When monoclinic AgH₃NBr (P2₁/m, no. 11) is calculated with HSE06, the calculated bandgap is 3.82 eV.
We ran PBEsol on the (11-20) surface of Fe (P6/mmm) (7.6 Å film) (remark: doubtful) and found that its near-Fermi-level density of states (DOS, window half-width ≈ 0.2 eV) is 1.460 states/eV per atom, its spin polarization near the Fermi level is -10.26 % and its maximum local spin moment is 2.011 μ_B.
We ran HSE06 on rhombohedral WRuNiSi₃ (R3m, no. 160) and found that its calculated minimum direct energy gap is 0.729 eV.
We ran HSE06 on the (112̄0) surface plane of hexagonal SrAgBi (P6₃mc, no. 186) (t_film = 7.3 Å) and found that its calculated bandgap is 0.38 eV.